First-principles data

compound  symmetry  system  functional  remark  result  experiment
AgLiF4  P21/c  -  DFT (PBEsol)  -  volume per atom 13.4 Å³ per atom  -
PbSnGe6Te8  Cm  -  PET-OMat-S (machine-learned potential)  -  VRH shear modulus G 17.75 GPa; aggregate Young's modulus Y (VRH) 44.65 GPa; highest phonon frequency at q = 0 for the cell used in the calculation 170.0 cm^-1; excess enthalpy over a mechanical mixture of Cm SnGe3Te4 and Cm PbGe3Te4 0.440 meV/atom; ν (Hill average) 0.258; polycrystalline P-wave velocity 2.971 km/s  -
ZnCd4MgSe6  Pm  neutral missing selenium atom (V_Se) (site 2 of 6), 24 atoms per supercell  DFT-LDA  -  mean radial displacement of the defect's first coordination shell (positive outward) -0.302 angstrom; maximum host-atom displacement 0.709 angstrom  -
GeBiSbTe4  R3m  sheet, 1 layer  optB88-vdW  doubtful: it includes the strain energy of another functional's geometry  ΔHf -0.10 eV per atom  -
delafossite CuInO2  R-3m  Co substituting for In, 1 in 7  r2SCAN meta-GGA  -  substitution energy 1.95 eV  -
ordered AlP0.4As0.6  R3m  neutral interstitial lithium atom (Li_i), 40-site supercell, all Δμ = 0 relative to the elemental phases  SevenNet-l3i5 (machine-learned potential)  -  ΔEf -0.16 eV  -
AlBiTi2O6  R3  -  DFT (PBEsol)  -  calculated density 6.478 g/cm3; average nearest-neighbor distance 1.973 angstrom; cell parameter a 5.275 angstrom; unit cell dimension c 13.65 angstrom; average distance d_avg from Ti to the 6 nearest atoms 2.040 angstrom  -
ordered Si1.5Ge1.5N4  R-3m  -  DFT (PBE)  -  calculated density 5.283 g/cm3; average nearest-neighbor distance 1.901 angstrom; cell parameter a 5.677 angstrom; unit cell dimension c 13.99 angstrom; average distance d_avg from Si to the 4 nearest atoms 1.902 angstrom; average distance d_avg from Ge to the 4 nearest atoms 1.922 angstrom  -
In2SeS  Pm  -  rev-vdW-DF2  -  volume per atom 28.5 Å³ per atom  -
In2Sc2YN5  R3m  neutral yttrium-on-indium antisite (Y_In) (site 1 of 2), 30 atoms per supercell  r2SCAN meta-GGA  -  mean radial displacement of the defect's first coordination shell (positive outward) 0.029 angstrom; maximum host-atom displacement 0.051 angstrom  -
V4Ta  -  thin (110)-oriented layer, film thickness ~8 Å, {321}-oriented with respect to the parent cubic axes, Nb in place of the outermost V  DFT (PBEsol)  -  workfunction 4.05 eV  -
Bi2Ru2O7  I41/amd  -  r2SCAN meta-GGA  -  cell parameter a 7.279 angstrom; unit cell dimension c 10.29 angstrom  -
Co5O8  F-43m  substitutional copper impurity at the cobalt site (Cu_Co) (4-fold site), sublattice concentration 1/10  DFT-LDA  -  net spin magnetic moment per cell 7.236 μ_B; maximum spin magnetic moment on a single atom 2.474 μ_B  -
Mo2W(0 0 1) slab  Fmmm  20.2-Å-thick slab  DFT (PBE)  -  electronic DOS in a window of about ±0.2 eV centered on the Fermi energy 0.733 states/eV per atom  -
HfCo  -  (110) film, about 9 Å thick, with Ga for the outermost Hf  DFT (PBE)  -  electronic DOS in a window of about ±0.2 eV centered on the Fermi energy 0.629 states/eV per atom; spin polarization ratio near the Fermi energy -11.88 %; maximum spin magnetic moment on a single atom 0.868 μ_B  -
Al8LaK  C2/m  neutral missing aluminum atom (V_Al) (site 1 of 4), 30 atoms per supercell  DFT (PBE)  -  mean radial displacement of the defect's first coordination shell (positive outward) -0.369 angstrom; maximum host-atom displacement 0.500 angstrom  -
Cd2CaP2(11-20) slab  P-3m1  8.6-Å-thick slab  r2SCAN meta-GGA  -  ionization energy 4.48 eV  -
GaAlSc4N6(0 1 0) slab  C2/m  13.8-Å-thick slab  DFT (PBEsol)  -  surface formation energy 2.75 J m-2  -
ordered Cd0.25Zn0.75S0.5Se0.5(11-20) slab  P3m1  4.0-Å-thick slab  DFT (PBE)  -  electron affinity (EA) 3.51 eV  -
3R-MoS2  -  -  HSE06 hybrid DFT  -  calculated direct gap Eg,dir 2.265 eV  -
TiNbRu2  P4/mmm  -  DFT (PBEsol)  -  ΔHf -0.48 eV per atom  -
Ag  Im-3m  -  DFT (PBEsol)  -  cell parameter a 3.224 angstrom; calculated density 10.69 g/cm3; average nearest-neighbor distance 2.792 angstrom; average distance d_avg from Ag to the 8 nearest atoms 2.792 angstrom  Ag (cubic close-packed, Fm-3m): density = 10.5 g/cm³
Au3InO2  Pmma  -  DFT (PBE)  -  volume per atom 20.1 Å³ per atom  -
RuCoGaAl  P4mm  -  SevenNet-0 (machine-learned potential)  -  lowest optical phonon frequency at Γ (imaginary shown as negative) 109.7 cm^-1  -